Calculated properties

compound, space group, theory, theoretical least direct gap [eV], theoretical band gap with spin-orbit coupling [eV], theoretical least direct gap with spin-orbit coupling [eV]
Cu(C4H4N2)(SCN), P21, GW (G0W0 from r²SCAN), 3.33, 3.32, 3.32